RPBE//r2SCAN+rVV10 run on fluorinated (1̄11) surface of monoclinic ZrO₂ with 18.0 F atoms per nm², reaction Zr(NH2)* + 3 F* → Zr vacancy + ZrF3(NH2)(g) at a top Zr atom (originally bonded to 6 F; already out on the surface, 6.4 Å from its lattice site), with surface reconstruction, 1.33 nm² surface cell (remark: not checked against measurements; includes a rearrangement of the surface; the surface has many rebuilt forms, and lower ones may exist; the surface is metastable, as it has a lower form) finished: desorption energy of the etch product = -0.79 eV
r2SCAN with a full core hole run on amorphous Ga-Zn oxide (Ga:Zn = 2:1), O atom (neighbours Ga at 1.81 Å (which has 4 O), Ga at 1.86 Å (4 O), Zn at 1.91 Å (4 O)), defect-free, quenched sample 7, 1 eV broadening, energy scale calibrated to ZnO's measured peak (remark: such values missed their lab check; a learned potential made the glass) finished: onset of the O K-edge absorption (where the cross-section reaches 0.25 Mb) = 533.21 eV, centroid of the O K-edge absorption (over 528 to 548 eV) = 538.65 eV, peak energy of the O K-edge absorption (1st of 2 peaks) = 536.1 eV, peak energy of the O K-edge absorption (2nd of 2 peaks) = 539.8 eV
RPBE//r2SCAN+rVV10 run on RuAl(110) with a terrace Cl coverage of 4.0 nm⁻², etch step *RuCl3 + *Cl → RuCl4(g) (the Ru is an adatom, and takes Cl from the terrace), A = 1.00 nm² per surface cell (remark: not checked against measurements; a structure isn't fully relaxed; its electronic state is in doubt; r2SCAN+rVV10's magnetism here may be an artefact; the open-shell product is less sure) finished: overall barrier (largest rise from any state to a later one, desorption included) = 3.73 eV
r2SCAN+rVV10 run on adsorbate-free Ge(100) with buckled Ge-Ge dimers in a p(2×2) arrangement, surface Ge atom (bonded to 4 Ge, and to W of the adsorbate; 1.9 Å below the adsorbate-free surface's top heavy atom) beside the adsorbed product of the step WF5* → WF4* + F* (earlier: WF6 dissociates at its bond to F), adsorbed at a surface density of 0.78 × 10¹⁴ per cm² (remark: the product may have lower forms) finished: shortest bond length Ge-Ge = 2.40 Å, longest bond length Ge-Ge = 2.54 Å, bond length Ge-W (to the adsorbate) = 2.87 Å
r²SCAN run on non-crystalline In-Zn oxide of metal composition In:Zn = 1:2, O atom (bonded to 4 Zn; 3.12 Å from the defect) at an O vacancy (charge 0; the missing O was bonded to 1 In and 2 Zn; nearest metals Zn at 1.6 Å, Zn at 1.6 Å, In at 1.9 Å, Zn at 3.3 Å and Zn at 3.4 Å) (remark: such values missed their lab check; a learned potential made the glass) finished: quadrupole coupling C_Q of ¹⁷O = -3.32 MHz, field-gradient asymmetry η = 0.87
r²SCAN run on non-crystalline Ga-Zn oxide of metal composition Ga:Zn = 1:1, O atom (bonded to 1 Ga and 3 Zn; to 2 Ga and 1 Zn without the defect; 3.22 Å from the defect) at interstitial H (charge -1; as a hydroxyl; nearest metals Zn at 2.4 Å, Ga at 2.5 Å, Ga at 2.6 Å, Zn at 2.7 Å and Ga at 3.0 Å) (remark: not checked against measurements; a learned potential made the glass; metals trap two of the electrons; includes a lasting rearrangement of the glass; without the cell's charged background, about 0.2 eV higher per unit of positive charge; with the core hole its sign may differ) finished: initial-state O 1s binding-energy shift (relative to its element's mean in the defect-free film) = -0.05 eV, initial-state O 1s binding-energy shift (relative to the same atom without the defect) = -0.14 eV
r2SCAN (VASP) run on elemental silicon (P6₃/mmc), O substituting for Si at the I3-type (T2) stacking fault on the (0001) plane, net charge 0 e finished: relaxation volume (far from the fault) = -11.5 Å³
rev-vdW-DF2 run on reaction Ru(C2H5)Cp(CO)2* + H* → Ru(C2H5)(CO)2* + CpH* on Ru(10-11) (remark: the saddle is only one stage's, and another may be higher; DFT didn't follow the whole path) finished: Ru-C distance in the transition state (breaking bond) = 2.19 Å, C-H distance in the transition state (forming bond) = 1.59 Å, magnitude of the transition state's imaginary frequency (rigid slab) = 957 cm-1, net Bader charge on the adsorbate in the transition state = -1.36 e, zero-point correction to the forward barrier = -0.08 eV